## ruthenium (0001) (clean starting surface, added oxygen coverage 7.9 nm⁻²), recoil ejection of Ru from the surface, 0 K, 0.76 nm² cell, Ru kicked outward along the normal, 9 Ru-Ru and 2 Ru-O bonds to the surface, 1.16 Å below the topmost atom
RPBE on r²SCAN geometries results
remark: the same calculation in r2SCAN missed its lab check on differences between elements' cohesive energies
energy cost of removing a neutral ruthenium atom with all atomic positions fixed: 8.00 eV

## initially bare TiN(100) with 11.2 O_N substitutions per nm², recoil ejection of TiO from the surface, outward normal recoil on the TiO moiety as a whole, bridging ligands shared with neighbours included, surface coordination 4 Ti-O/3 O-Ti, Ti 0.88 Å down from the highest atom, 0.71 nm² surface cell, 0 K
r²SCAN+rVV10 on r²SCAN geometries results
remark: not checked against measurements
frozen-geometry removal energy E_rem of neutral TiO: 9.32 eV